DFT results

compound, space group, case, theory, remark, "nearest-neighbour distance dNN of Ba (neighbour: Te), charge +1 [Å]", "Ba off-site displacement, q = +1 [Å]", "nearest-neighbour distance dNN of Ba (neighbour: Te), charge 0 [Å]", "Ba off-site displacement, q = 0 [Å]"
Mg3CdTe4, P-43m, "Ba on Mg's site, an ordered alloy", r2SCAN+rVV10, this charge state isn't settled, 3.26, 0.53, 3.29, 0.07